## CH3CO dissociation to CH3C + O on Rh(111) with 6.0 preadsorbed CH3C per nm², simulation cell of 1.01 nm² in the surface plane
harmonic transition-state theory on rev-vdW-DF2 results
remark: this method missed its lab check on clean surfaces' barriers
log10 of the forward rate constant in s⁻¹ (200 °C): -5.0
log10 of the forward rate constant in s⁻¹ (300 °C): -1.9
log10 of the forward rate constant in s⁻¹ (400 °C): 0.3
log10 of the backward rate constant in s⁻¹ (300 °C, per site at unit coverages): -1.4

## reaction Ir(CH2CHCHCH2)(Cp)* → Ir(CH2CHCCH2)(Cp)* + H* on Ir(111)
harmonic transition-state theory on r²SCAN+rVV10//rev-vdW-DF2 results
remark: the same calculation in rev-vdW-DF2 missed its lab check on barriers
log10 of the forward rate constant in s⁻¹ (200 °C): 11.8
log10 of the forward rate constant in s⁻¹ (300 °C): 12.1
log10 of the forward rate constant in s⁻¹ (400 °C): 12.4
log10 of the backward rate constant in s⁻¹ (300 °C, per site at unit coverages): -19.0
log10 of the reaction probability per collision from the gas (300 °C): 0.0

## surface step SiH2I2(ads) → SiHI2(ads) + H(ads) on CsCl-structured RuSi(110) with mixed Ru/Si termination
harmonic transition-state theory on RPBE//rev-vdW-DF2 results
remark: the barrier may be too low, as DFT didn't follow the whole path; it probably has a faster way to split; the saddle is mainly another motion than the bond's breaking
log10 of the forward rate constant in s⁻¹ (200 °C): 9.3
log10 of the forward rate constant in s⁻¹ (300 °C): 9.9
log10 of the forward rate constant in s⁻¹ (400 °C): 10.2
log10 of the backward rate constant in s⁻¹ (300 °C, per site at unit coverages): 7.9
log10 of the reaction probability per collision from the gas (300 °C): -0.5

## the reaction CH2CHCH2* → CH2CCH2* + H* on Mo(111)
harmonic transition-state theory on RPBE//rev-vdW-DF2 results
log10 of the forward rate constant in s⁻¹ (200 °C): 5.5
log10 of the forward rate constant in s⁻¹ (300 °C): 6.7
log10 of the forward rate constant in s⁻¹ (400 °C): 7.6
log10 of the backward rate constant in s⁻¹ (300 °C, per site at unit coverages): 5.4

## dissociation of adsorbed AlF3 into adsorbed AlF2 and F on the Al/Co-terminated CoAl(110) surface
harmonic transition-state theory on rev-vdW-DF2 results
remark: this method missed its lab check on barriers
log10 of the forward rate constant in s⁻¹ (200 °C): 6.4
log10 of the forward rate constant in s⁻¹ (300 °C): 7.6
log10 of the forward rate constant in s⁻¹ (400 °C): 8.5
log10 of the backward rate constant in s⁻¹ (300 °C, per site at unit coverages): 11.4
log10 of the reaction probability per collision from the gas (300 °C): 0.0

## the reaction Mo(CH3NCH2)(N(CH3)2)* → Mo(N(CH3)2)* + CH3NCH2* on Si-terminated hexagonal MoSi2(10-11)
harmonic transition-state theory on optB88-vdW//rev-vdW-DF2 results
remark: the same calculation in rev-vdW-DF2 missed its lab check on barriers; only an estimate, as no saddle converged
log10 of the forward rate constant in s⁻¹ (200 °C): 11.2
log10 of the forward rate constant in s⁻¹ (300 °C): 11.4
log10 of the forward rate constant in s⁻¹ (400 °C): 11.5
log10 of the backward rate constant in s⁻¹ (300 °C, per site at unit coverages): 8.3

## the reaction Ru(cyclo[CCH2CH2CHCHCH2CH2CH])(CH2CHCH2)2* → Ru(CH2CHCH2)2* + cyclo[CCH2CH2CHCHCH2CH2CH]* on Ru(0001)
harmonic transition-state theory on rev-vdW-DF2 results
remark: this method missed its lab check on barriers; the barrier may be far too high, as the path may not begin at the reactant's lowest pose
log10 of the forward rate constant in s⁻¹ (200 °C): 4.8
log10 of the forward rate constant in s⁻¹ (300 °C): 6.3
log10 of the forward rate constant in s⁻¹ (400 °C): 7.3
log10 of the backward rate constant in s⁻¹ (300 °C, per site at unit coverages): 0.4

## the reaction SiI3CH2CHCH2* → SiI2CH2CHCH2* + I* on Co/Si-terminated CoSi(100)
harmonic transition-state theory on RPBE//rev-vdW-DF2 results
log10 of the forward rate constant in s⁻¹ (200 °C): 9.9
log10 of the forward rate constant in s⁻¹ (300 °C): 10.3
log10 of the forward rate constant in s⁻¹ (400 °C): 10.7
log10 of the reaction probability per collision from the gas (300 °C): -5.3

## reaction ScHCp2* + H* → ScCp2* + H2* on Al/Sc-terminated Al3Sc(111)
harmonic transition-state theory on rev-vdW-DF2 results
remark: this method missed its lab check on barriers; only an estimate, as no saddle converged
log10 of the forward rate constant in s⁻¹ (200 °C, per site at unit coverages): 0.2
log10 of the forward rate constant in s⁻¹ (300 °C, per site at unit coverages): 2.4
log10 of the forward rate constant in s⁻¹ (400 °C, per site at unit coverages): 4.0
log10 of the backward rate constant in s⁻¹ (300 °C, per site at unit coverages): 6.6

## reaction TiCl4* + Al* → TiCl3* + AlCl* on Al-terminated γ-TiAl(110)
harmonic transition-state theory on r²SCAN+rVV10//rev-vdW-DF2 results
remark: the same calculation in rev-vdW-DF2 missed its lab check on barriers; the saddle is only one stage's, and another may be higher; DFT didn't follow the whole path; the slab's lower magnetic state isn't used
log10 of the forward rate constant in s⁻¹ (200 °C, per site at unit coverages): 10.1
log10 of the forward rate constant in s⁻¹ (300 °C, per site at unit coverages): 10.5
log10 of the forward rate constant in s⁻¹ (400 °C, per site at unit coverages): 10.8

## dissociation of adsorbed AlH2F into adsorbed AlH2 and F on the Al/Ni-terminated NiAl(110) surface
harmonic transition-state theory on r²SCAN+rVV10//rev-vdW-DF2 results
remark: the same calculation in rev-vdW-DF2 missed its lab check on barriers
log10 of the forward rate constant in s⁻¹ (200 °C): 3.3
log10 of the forward rate constant in s⁻¹ (300 °C): 5.0
log10 of the forward rate constant in s⁻¹ (400 °C): 6.3
log10 of the backward rate constant in s⁻¹ (300 °C, per site at unit coverages): 11.9
log10 of the reaction probability per collision from the gas (300 °C): 0.0

## the reaction CHNH* → CH* + NH* on Si-terminated NbSi2(10-12)
harmonic transition-state theory on optB88-vdW//rev-vdW-DF2 results
remark: the same calculation in rev-vdW-DF2 missed its lab check on barriers
log10 of the forward rate constant in s⁻¹ (200 °C): 7.7
log10 of the forward rate constant in s⁻¹ (300 °C): 8.7
log10 of the forward rate constant in s⁻¹ (400 °C): 9.4

## the reaction SiHCH3* → CH3* + SiH* on Si-terminated NiSi2(111)
harmonic transition-state theory on rev-vdW-DF2 results
remark: this method missed its lab check on barriers
log10 of the forward rate constant in s⁻¹ (200 °C): -1.0
log10 of the forward rate constant in s⁻¹ (300 °C): 1.4
log10 of the forward rate constant in s⁻¹ (400 °C): 3.0
log10 of the backward rate constant in s⁻¹ (300 °C, per site at unit coverages): -0.6

## reaction between adsorbed IrF and adsorbed H giving adsorbed Ir and adsorbed HF on Si-terminated IrSi(011) (indexed with b < a < c)
harmonic transition-state theory on rev-vdW-DF2 results
remark: this method missed its lab check on barriers; the saddle is only one stage's, and another may be higher; DFT didn't follow the whole path
log10 of the forward rate constant in s⁻¹ (200 °C, per site at unit coverages): 5.5
log10 of the forward rate constant in s⁻¹ (300 °C, per site at unit coverages): 6.7
log10 of the forward rate constant in s⁻¹ (400 °C, per site at unit coverages): 7.6
log10 of the backward rate constant in s⁻¹ (300 °C, per site at unit coverages): 11.7

## reaction Al(CH3CH(CH2)CH3)(EtCp)* → Al(CH3CH(CH2)CH3)* + (EtCp)* on Al-terminated RuAl(100)
harmonic transition-state theory on r²SCAN+rVV10//rev-vdW-DF2 results
remark: the same calculation in rev-vdW-DF2 missed its lab check on barriers
log10 of the forward rate constant in s⁻¹ (200 °C): -1.0
log10 of the forward rate constant in s⁻¹ (300 °C): 1.5
log10 of the forward rate constant in s⁻¹ (400 °C): 3.3
log10 of the backward rate constant in s⁻¹ (300 °C, per site at unit coverages): 4.9

## reaction cyclo[C(CH3)CH2CH2CH2CH2]* → cyclo[C(CH3)CH2CH2CH2CH]* + H* on Si-terminated ZrSi2(021) (axes c < a < b)
harmonic transition-state theory on rev-vdW-DF2 results
remark: this method missed its lab check on barriers
log10 of the forward rate constant in s⁻¹ (200 °C): 0.5
log10 of the forward rate constant in s⁻¹ (300 °C): 2.5
log10 of the forward rate constant in s⁻¹ (400 °C): 4.0
log10 of the backward rate constant in s⁻¹ (300 °C, per site at unit coverages): 2.1

## elementary step SiI3N(CH3)2(ad) → N(CH3)2(ad) + SiI3(ad) on TiSi(210) terminated by Si atoms (axis order b < c < a)
harmonic transition-state theory on optB88-vdW//rev-vdW-DF2 results
remark: the same calculation in rev-vdW-DF2 missed its lab check on barriers; only an estimate, as no saddle converged; further bonds break past the saddle
log10 of the forward rate constant in s⁻¹ (200 °C): 6.3
log10 of the forward rate constant in s⁻¹ (300 °C): 7.4
log10 of the forward rate constant in s⁻¹ (400 °C): 8.2
log10 of the reaction probability per collision from the gas (300 °C): 0.0

## SiF_ads → F_ads + Si_ads step on the Si-terminated Mo3Si(110) surface
harmonic transition-state theory on r²SCAN+rVV10//rev-vdW-DF2 results
remark: the same calculation in rev-vdW-DF2 missed its lab check on barriers
log10 of the forward rate constant in s⁻¹ (200 °C): 6.1
log10 of the forward rate constant in s⁻¹ (300 °C): 7.2
log10 of the forward rate constant in s⁻¹ (400 °C): 8.0
log10 of the backward rate constant in s⁻¹ (300 °C, per site at unit coverages): 6.7

## reaction Al(acac)Cl2* → AlCl2* + acac* on Al-terminated θ-CuAl2(001), acac: acetylacetonate
harmonic transition-state theory on RPBE//rev-vdW-DF2 results
remark: an adsorbate has partly split; DFT didn't follow the whole path
log10 of the forward rate constant in s⁻¹ (200 °C): 2.9
log10 of the forward rate constant in s⁻¹ (300 °C): 4.8
log10 of the forward rate constant in s⁻¹ (400 °C): 6.1

## reaction Ni(CO)4* → Ni(CO)3* + CO* on Ni/Si-terminated NiSi(111) precovered with 2.6 H per nm², simulation cell of 1.16 nm² in the surface plane
harmonic transition-state theory on optB88-vdW//rev-vdW-DF2 results
remark: the same calculation in rev-vdW-DF2 missed its lab check on clean surfaces' barriers; an adsorbed state may be short-lived; only an estimate, as no saddle converged; may be too fast, as any rise to the separated fragments isn't counted
log10 of the forward rate constant in s⁻¹ (200 °C): 12.0
log10 of the forward rate constant in s⁻¹ (300 °C): 12.1
log10 of the forward rate constant in s⁻¹ (400 °C): 12.1

## bond scission of adsorbed CH3CCHC that gives CH2CCHC* and H* on cobalt (0001)
harmonic transition-state theory on RPBE//rev-vdW-DF2 results
log10 of the forward rate constant in s⁻¹ (200 °C): 7.5
log10 of the forward rate constant in s⁻¹ (300 °C): 8.4
log10 of the forward rate constant in s⁻¹ (400 °C): 9.0
log10 of the backward rate constant in s⁻¹ (300 °C, per site at unit coverages): 9.0

## the reaction Al(N(CH3)2)3* + RhCl3* → Al(N(CH3)2)3Cl* + RhCl2* on Al/Rh-terminated RhAl(110)
harmonic transition-state theory on RPBE//rev-vdW-DF2 results
remark: only an estimate, as no saddle converged
log10 of the forward rate constant in s⁻¹ (200 °C, per site at unit coverages): 5.2
log10 of the forward rate constant in s⁻¹ (300 °C, per site at unit coverages): 6.3
log10 of the forward rate constant in s⁻¹ (400 °C, per site at unit coverages): 7.1
log10 of the backward rate constant in s⁻¹ (300 °C, per site at unit coverages): 5.8

## reaction Ti(CH3CH(CH3)O)3* → Ti(CH3CH(CH3)O)2* + CH3CH(CH3)O* on Si-terminated C54-TiSi2(111)
harmonic transition-state theory on rev-vdW-DF2 results
remark: this method missed its lab check on barriers; no saddle was found on the path
log10 of the forward rate constant in s⁻¹ (200 °C): 2.4
log10 of the forward rate constant in s⁻¹ (300 °C): 4.1
log10 of the forward rate constant in s⁻¹ (400 °C): 5.4
log10 of the backward rate constant in s⁻¹ (300 °C, per site at unit coverages): 8.7

## dissociation of adsorbed Al(C2H5)3 into adsorbed Al(C2H5)2 and C2H5 on Al-terminated Al3Ti(110) with 6.4 preadsorbed I atoms per nm², simulation cell of 1.4 nm² in the surface plane
harmonic transition-state theory on RPBE//rev-vdW-DF2 results
remark: the barrier may be too high, as the path starts above the reactants' lowest state; may be too fast, as any rise to the separated fragments isn't counted; the reactant is unbound in this method, so this means little
log10 of the forward rate constant in s⁻¹ (200 °C): -26.1
log10 of the forward rate constant in s⁻¹ (300 °C): -19.7
log10 of the forward rate constant in s⁻¹ (400 °C): -15.2

## dissociation of adsorbed CNH2 into adsorbed CNH and H on the N/Ti-terminated TiN(100) surface
harmonic transition-state theory on optB88-vdW//rev-vdW-DF2 results
remark: the same calculation in rev-vdW-DF2 missed its lab check on barriers
log10 of the forward rate constant in s⁻¹ (200 °C): 4.7
log10 of the forward rate constant in s⁻¹ (300 °C): 6.2
log10 of the forward rate constant in s⁻¹ (400 °C): 7.2
log10 of the backward rate constant in s⁻¹ (300 °C, per site at unit coverages): 6.1

## splitting of chemisorbed SiH2OCH3 into adsorbed SiHOCH3 and a hydrogen adatom on Si-terminated TaSi2(10-12)
harmonic transition-state theory on RPBE//rev-vdW-DF2 results
remark: the surface itself rearranges
log10 of the forward rate constant in s⁻¹ (200 °C): 9.8
log10 of the forward rate constant in s⁻¹ (300 °C): 10.4
log10 of the forward rate constant in s⁻¹ (400 °C): 10.9
log10 of the backward rate constant in s⁻¹ (300 °C, per site at unit coverages): 8.0

## bond scission of adsorbed CH2NH that gives CH2N* and H* on nickel (111)
harmonic transition-state theory on r²SCAN+rVV10//rev-vdW-DF2 results
remark: the same calculation in rev-vdW-DF2 missed its lab check on barriers
log10 of the forward rate constant in s⁻¹ (200 °C): 6.1
log10 of the forward rate constant in s⁻¹ (300 °C): 7.3
log10 of the forward rate constant in s⁻¹ (400 °C): 8.2
log10 of the backward rate constant in s⁻¹ (300 °C, per site at unit coverages): 2.4
log10 of the reaction probability per collision from the gas (300 °C): 0.0

## bond scission of adsorbed SiF2CH3 that gives SiFCH3* and F* on tungsten (110)
harmonic transition-state theory on RPBE//rev-vdW-DF2 results
log10 of the forward rate constant in s⁻¹ (200 °C): 7.4
log10 of the forward rate constant in s⁻¹ (300 °C): 8.4
log10 of the forward rate constant in s⁻¹ (400 °C): 9.1
log10 of the backward rate constant in s⁻¹ (300 °C, per site at unit coverages): 9.7